Computed values

crystal; space group; method; result
hexagonal MoRu3; P63/mmc; r2SCAN; "one-dimensional rms displacement of Mo atoms at 298 K 0.058 angstrom; one-dimensional rms displacement of Ru atoms at 298 K 0.053 angstrom"
Li2VO(SO4)2; I4cm; r2SCAN+U; "one-dimensional rms displacement of Li atoms at 298 K 0.130 angstrom; one-dimensional rms displacement of V atoms at 298 K 0.106 angstrom; one-dimensional rms displacement of S atoms at 298 K 0.096 angstrom; one-dimensional rms displacement of O atoms at 298 K 0.135 angstrom"
rhombohedral Bi; R-3m; r2SCAN+rVV10; one-dimensional rms displacement of Bi atoms at 298 K 0.125 angstrom
Co(HSeO3)2·2H2O; P21/c; r2SCAN+U+rVV10; "one-dimensional rms displacement of Co atoms at 298 K 0.107 angstrom; one-dimensional rms displacement of H atoms at 298 K 0.178 angstrom; one-dimensional rms displacement of Se atoms at 298 K 0.114 angstrom; one-dimensional rms displacement of O atoms at 298 K 0.139 angstrom"
monoclinic Zn2As2O7; C2/c; r2SCAN; "one-dimensional rms displacement of Zn atoms at 298 K 0.093 angstrom; one-dimensional rms displacement of As atoms at 298 K 0.079 angstrom; one-dimensional rms displacement of O atoms at 298 K 0.112 angstrom"
hexagonal LiErGe; P-62m; r2SCAN; "one-dimensional rms displacement of Li atoms at 298 K 0.109 angstrom; one-dimensional rms displacement of Er atoms at 298 K 0.081 angstrom; one-dimensional rms displacement of Ge atoms at 298 K 0.081 angstrom"
orthorhombic BaCu2SnSe4; Ama2; r2SCAN+rVV10; "one-dimensional rms displacement of Ba atoms at 298 K 0.114 angstrom; one-dimensional rms displacement of Cu atoms at 298 K 0.135 angstrom; one-dimensional rms displacement of Sn atoms at 298 K 0.104 angstrom; one-dimensional rms displacement of Se atoms at 298 K 0.108 angstrom"
orthorhombic MgScInS4; Imma; r2SCAN; "one-dimensional rms displacement of Mg atoms at 298 K 0.109 angstrom; one-dimensional rms displacement of Sc atoms at 298 K 0.096 angstrom; one-dimensional rms displacement of In atoms at 298 K 0.093 angstrom; one-dimensional rms displacement of S atoms at 298 K 0.094 angstrom"